DFT results

DFT (PBEsol) run on CoP2 (space group P2_1/c, no. 14), (100) face, thickness t = 10.1 Å finished: IP = 5.2 eV
DFT (PBE) run on chalcopyrite AgInS2, (110) face, thickness t = 4.2 Å finished: EA = 4.1 eV